First-principles data

trigonal SnSi2Ge3 (P3m1), biaxial ε∥ = +1%, (0001) plane by GFN1-xTB (tight binding) => volume per atom 24.9 A^3/atom
monoclinic SiCO4 (C2), at 7.5 GPa by PBEsol => volume per atom 11.0 A^3/atom